DFT results

Rh2O2F3 [C2/c] | r2SCAN | elastic tensor component C11 277 GPa | elastic tensor component C12 97.1 GPa | elastic tensor component C13 67.5 GPa | elastic tensor component C22 207 GPa | elastic tensor component C23 120 GPa | elastic tensor component C33 195 GPa
Ta5W2 [R-3m] | r2SCAN | elastic tensor component C11 331 GPa | elastic tensor component C12 180 GPa | elastic tensor component C13 168 GPa | elastic tensor component C33 376 GPa | elastic tensor component C44 75.8 GPa | elastic tensor component C14 -5.0 GPa
ScPd4Au [Cmmm] | r2SCAN | elastic tensor component C11 215 GPa | elastic tensor component C12 144 GPa | elastic tensor component C13 128 GPa | elastic tensor component C22 215 GPa | elastic tensor component C23 135 GPa | elastic tensor component C33 221 GPa
WAl2 [Cmcm] | r2SCAN | elastic tensor component C11 282 GPa | elastic tensor component C12 103 GPa | elastic tensor component C13 171 GPa | elastic tensor component C22 297 GPa | elastic tensor component C23 75.8 GPa | elastic tensor component C33 267 GPa
Sc3PtCu2 [P-3m1] | r2SCAN | elastic tensor component C11 177 GPa | elastic tensor component C12 84.8 GPa | elastic tensor component C13 78.1 GPa | elastic tensor component C33 180 GPa | elastic tensor component C44 40.6 GPa | elastic tensor component C14 -8.1 GPa
Zr5P2Te4 [R-3m] | r²SCAN+rVV10 | elastic tensor component C11 138 GPa | elastic tensor component C12 40.2 GPa | elastic tensor component C13 33.6 GPa | elastic tensor component C33 82.6 GPa | elastic tensor component C44 29.5 GPa | elastic tensor component C14 7.6 GPa
CaRu2GeN [Cmcm] | r2SCAN | elastic tensor component C11 170 GPa | elastic tensor component C12 132 GPa | elastic tensor component C13 116 GPa | elastic tensor component C22 314 GPa | elastic tensor component C23 126 GPa | elastic tensor component C33 254 GPa
YPO [Pnma] | r2SCAN | elastic tensor component C44 114 GPa | elastic tensor component C55 80.8 GPa | elastic tensor component C66 76.9 GPa